Calculated properties

[hybrid DFT (HSE06)] Na2AuCoO4 [Pm, monoclinic]: total magnetic moment per atom = 0.00 Bohr magnetons per atom